With r²SCAN on r²SCAN+rVV10 geometries, we obtain for a surface Al atom (bonded to 3 O and H; 0.2 Å above the adsorbate-free surface's top heavy atom) beside reacted SiHMe3 (split into C2H7Si (on Al and O) and CH3 (on Al)) on bare α-Al2O3(0001) (coverage 0.73 per nm²) (remark: other products may be lower) an Al Bader charge (ground state) of 2.45 e and a final-state Bader charge of Al, including the core-hole charge of 2.85 e.
With r²SCAN on r²SCAN+rVV10 geometries, we obtain for a surface Al atom (bonded to 6 Ni and 3 Al, and to O of the adsorbate; level with the adsorbate-free surface's top heavy atom; one of 2 alike) beside reacted acetic acid (split into C2H3O (on Al and Ni) and OH (on Al and Ni)) on clean NiAl(110) (coverage 1.08 per nm²) (remark: other products may be lower) an Al Bader charge (ground state) of 1.88 e, a final-state Bader charge of Al, including the core-hole charge of 0.59 e and a range of initial-state Al 2p3/2 core-level shifts among like atoms (max − min) of 0.11 eV.
Calculations on a complex of hydrogen at an interstitial site and the nitrogen vacancy in w-aluminium nitride (charge -2, atom: Al with 3 N at 1.92 to 1.97 Å, 1.9 Å from the defect) with DFT (r2SCAN) (remark: the vacancy's electrons may be shared out unevenly) yield a net Bader charge on Al in the ground state of 1.18 e and a change in Al Bader charge relative to the perfect crystal of -1.22 e.